Computed values

r2SCAN + Landauer transport run on Ta at the Σ7 (321) symmetric tilt boundary with a [-111] tilt axis in fcc copper, substitutional solute on the Cu site, 4.18 atoms nm⁻² (remark: this method missed its lab check on pure metals' clean boundaries; may not be converged) finished: excess specific resistance relative to the clean boundary = 0.536 fΩ m², resistance–area product (RA) = 0.693 fΩ m², mean reflection coefficient for electrons = 44.2 %, Landauer conductance per unit area = 0.6382 ×10¹⁵ S/m²